DFT results

compound	symmetry	case	functional	remark	result
Cu2HgSnSe3Te	Cm	neutral Hg_Sn defect, 32-atom cell	r2SCAN	-	DOS within ~0.4 eV of E_F 0.358 states/eV per atom
Ti2Au	I4/mmm	-	HSE06	-	DOS within ~0.4 eV of E_F 0.391 states/eV per atom
Ta2WSe4Te2	P3m1	S_Te defect (site 1 of 2), 1 in 8	HISS	doubtful: the cells may differ in a second way, such as a distortion that only some of them made, so their differences needn't come from the stated change	DOS within ~0.4 eV of E_F 0.334 states/eV per atom
Au3In4Sn2	I-4m2	-	HSE06	doubtful	DOS within ~0.4 eV of E_F 0.322 states/eV per atom
AgCuSnTe3	P21/m	neutral H_i defect, 24-atom cell	HSEsol	-	DOS within ~0.4 eV of E_F 0.302 states/eV per atom
Pt2Ni3Sn4	P3m1	neutral Ni_Pt defect (8-fold site), 36-atom cell	PBEsol	-	DOS within ~0.4 eV of E_F 0.461 states/eV per atom
Hf6PdAs2	P31m	neutral Hf interstitial, 27-atom cell	HSE06	-	DOS within ~0.4 eV of E_F 0.501 states/eV per atom
Ga4AlPSb4	R3m	Cd_Ga defect (site 3 of 4), 1 in 12	PBEsol	doubtful: it relaxed to a cell whose proportions differ from the given one's by over 8%	DOS within ~0.4 eV of E_F 0.149 states/eV per atom
MgSnIn4S8	R3m	neutral V_S defect (next to 4 In), 28-atom cell	OFR2	doubtful: the average over energy may be far from the value at the Fermi level itself, and can even change the other way	DOS within ~0.4 eV of E_F 0.166 states/eV per atom
Ca2IrSn8	P4/mmm	Sr_Ca defect, 1 in 8	LAK	-	DOS within ~0.4 eV of E_F 0.354 states/eV per atom
Nb2C	Pbcn	-	r2SCAN	-	DOS within ~0.4 eV of E_F 0.478 states/eV per atom
La2Ir2Ni	C2/m	-	r2SCAN	-	DOS within ~0.4 eV of E_F 0.587 states/eV per atom
NbNi2Si2	I4/mmm	Al substituting for Ni, 1 in 10	vdW-DF-cx	-	DOS within ~0.4 eV of E_F 0.432 states/eV per atom
SrYZn2Ga2	C2/m	-	PBEsol	-	DOS within ~0.4 eV of E_F 0.385 states/eV per atom
Cu2Sb-type MnAlGe	P4/nmm	Zn substituting for Ge, 1 in 8	vdW-DF-cx	-	DOS within ~0.4 eV of E_F 0.410 states/eV per atom; spin polarization P close to the Fermi level -7.13 %; total magnetic moment per cell 16 μB; largest local spin magnetic moment μ_spin 2.068 μB
WRuO4	Cmmm	neutral Ru_W defect, 24-atom cell	PBEsol	-	DOS within ~0.4 eV of E_F 0.483 states/eV per atom
MgScS2	R-3m	-	r²SCAN+rVV10	-	DOS within ~0.4 eV of E_F 0.424 states/eV per atom
TaRhZn2	P4mm	neutral Zn_Rh defect, 32-atom cell	r2SCAN	-	DOS within ~0.4 eV of E_F 0.453 states/eV per atom
MoIr3	P63/mmc	Fe substituting for Ir, 1 in 18	r2SCAN	-	DOS within ~0.4 eV of E_F 0.581 states/eV per atom; spin polarization P close to the Fermi level 1.10 %; total magnetic moment per cell 1.532 μB; largest local spin magnetic moment μ_spin 2.612 μB
Nb4N5	I4/m	P_N defect (4-fold site), 20% P	AM05	-	DOS within ~0.4 eV of E_F 0.441 states/eV per atom
CaNiCu4	P-6m2	Mg_Ca defect, 25% Mg	PBEsol	-	DOS within ~0.4 eV of E_F 0.386 states/eV per atom
BaCa2LaAg4	R-3m	Sr substituting for Ba, 1 in 4	r2SCAN	-	DOS within ~0.4 eV of E_F 0.682 states/eV per atom
TiTaMoRh	F-43m	Cr_Mo defect, 1 in 8	PBEsol	-	DOS within ~0.4 eV of E_F 0.560 states/eV per atom
YGa3Al2	P-3m1	neutral V_Ga defect (14-fold site), 36-atom cell	PBEsol	-	DOS within ~0.4 eV of E_F 0.365 states/eV per atom
MnFeHfSi2	I-4m2	-	r2SCAN	-	DOS within ~0.4 eV of E_F 0.414 states/eV per atom; spin polarization P close to the Fermi level 15.45 %; largest local spin magnetic moment μ_spin 2.774 μB
Hf3Zr3IrSb2	P31m	neutral Zr_Hf defect, 27-atom cell	HSEsol	-	DOS within ~0.4 eV of E_F 0.517 states/eV per atom
Nb3Se4	P63/m	As substituting for Nb, 1 in 12	HSE06	-	DOS within ~0.4 eV of E_F 0.284 states/eV per atom
disilicon carbide	I-4m2	Bi_Si defect (next to 4 C), 1 in 20	r2SCAN	-	DOS within ~0.4 eV of E_F 0.189 states/eV per atom
Ba8Rh3Ag	R-3m	-	BEEF-vdW	-	DOS within ~0.4 eV of E_F 0.654 states/eV per atom
PtSnTa2Se8	P3m1	neutral V_Ta defect (site 2 of 2), 36-atom cell	OFR2	-	DOS within ~0.4 eV of E_F 0.336 states/eV per atom
RuB2	Pmmn	Ga substituting for B, 1 in 16	optPBE-vdW	-	DOS within ~0.4 eV of E_F 0.285 states/eV per atom
BaMg6Zn4	P-6m2	-	r2SCAN	-	DOS within ~0.4 eV of E_F 0.384 states/eV per atom